First-principles data

r²SCAN with semicore states gives an O atom (bonded to 2 In, 1 Ga and 1 Zn at 1.83 to 2.54 Å) in InGaZnO4 (amorphous, low density, 5.24 g/cm³) (quenched structure 5, no defects) (remark: such values missed their lab check; a learned potential made the glass; the sign means little, as η is near 1) a ¹⁷O C_Q of -2.14 MHz.